TaSi2 [I4/mmm], (001) surface, 4.1 Å film
functional: GGA-PBEsol
surface energy: 2.26 J m⁻²

(111) cubic Co surface [Fm-3m], 10.0 Å thick
functional: CHGNet 0.3.0 (machine-learned potential)
surface energy: 1.34 J m⁻²
experimental value: Co (Fm-3m): mean surface energy 1.95 J/m² (solid at melting point)

(110) B2 HfOs surface, 9.1 Å thick
functional: PW91
remark: doubtful: it includes the strain energy of another functional's geometry
surface energy: 2.49 J m⁻²

(10-11) rhombohedral AgAl surface [R-3m], 5.1 Å thick
functional: PBE+D3
remark: doubtful: it includes the strain energy of another functional's geometry
surface energy: 1.22 J m⁻²